Computed values

compound	symmetry	functional	result
BaRhPdSb2	P4/nmm, tetragonal	r2SCAN	states at Fermi level with spin-orbit coupling 0.63 per eV per atom
Zr2IrZn6	P-3m1, trigonal	r2SCAN	interband ε2 (3 eV) 16; interband ε2 (5 eV) 8.8